We ran r2SCAN on a monoclinic BaO9TeW2(001) slab (space group P21, no. 4) (Ba-terminated, with O beneath) and found that its outer atoms move out from slab middle (Ba) is -0.41 Å.

When an orthorhombic Al6Ru(111) slab (space group Cmcm, no. 63) (Al-terminated, with Al and 2 Al beneath) is calculated with r2SCAN, the outer atoms move out from slab middle (Al) is -0.16 Å.

When the (20-1) surface of NiTi2S4 (space group C2/m) (ending in S over Ti) is calculated with r2SCAN, the outer atoms move out from slab middle (S) is 0.07 Å.

When an orthorhombic CoFe5(110) slab (space group Cmmm, no. 65) (terminated by a half-occupied layer of Fe, with Fe, Fe and Co beneath) is calculated with r2SCAN, the outer atoms move out from slab middle (Fe) is -0.16 Å.

We ran r2SCAN+U on a hexagonal CuFeO2(10-10) slab (CuO2-terminated, with 2 Fe beneath) and found that its outer atoms move out from slab middle (O) is -0.07 Å and its outer atoms move out from slab middle (Cu) is -0.13 Å.

When a ThCr2Si2-type Co2LaSi2(103) slab (Co-terminated, with Si beneath) is calculated with r2SCAN, the outer atoms move out from slab middle (Co) is -0.32 Å.

When a monoclinic Ga2Mg2N4Sr(010) slab (space group Cm, no. 8) (Ga2Mg2N4Sr-terminated, with Ga2Mg2N4Sr beneath) is calculated with r2SCAN, the outer atoms move out from slab middle (Sr) is -0.22 Å and the outer atoms move out from slab middle (Mg) is 0.07 Å.

We ran r2SCAN on a TiP-type AsZr(10-11) slab (terminated by a half-occupied layer of As, with As and Zr beneath) and found that its outer atoms move out from slab middle (As) is 0.06 Å.

When a CdI2-type I2V(01-13) slab (space group P-3m1, no. 164) (I-terminated, with V beneath) is calculated with r2SCAN+U+rVV10, the outer atoms move out from slab middle (I) is -0.01 Å.

We ran r2SCAN on a ClNa(110) slab (terminated by a half-occupied layer of ClNa, with ClNa beneath) and found that its outer atoms move out from slab middle (Na) is -0.19 Å and its outer atoms move out from slab middle (Cl) is -0.03 Å.

When a cubic AgNbO3(210) slab (terminated by a half-occupied layer of AgO, with NbO2 beneath) is calculated with r2SCAN, the outer atoms move out from slab middle (O) is -0.26 Å and the outer atoms move out from slab middle (Ag) is -0.15 Å.

We ran r2SCAN on the (110) surface of C15 LaMg2 (space group Fd-3m) (ending in half a plane of Mg over LaMg) and found that its outer atoms move out from slab middle (Mg) is -0.17 Å.